DFT results

| formula | case | theory | remark | result |
|---|---|---|---|---|
| gaseous TaHF2⁺ | doublet, cation of: difluorohydridotantalum | ωB97X-D3(BJ) | - | ZPE 0.293 eV |
| amorphous InGaZnO4 of low density (5.24 g/cm³) | In atom (neighbours O at 2.07, 2.10, 2.14 and 2.14 Å; nearest metal In at 3.15 Å; 4.55 Å from the defect) at an O vacancy (charge +1; the missing O was bonded to 2 Ga and 1 Zn; nearest metals Zn at 1.8 Å, Ga at 1.8 Å, Ga at 2.8 Å, Ga at 3.7 Å and In at 3.9 Å) | r²SCAN | a learned potential made the glass; this form is never the stable one in HSE06 | s-projected atomic spin population (PAW sphere) 0.005 electrons; p-electron spin moment of the atom within its PAW sphere 0.002 electrons; d-projected spin population within the atomic PAW sphere 0.000 electrons |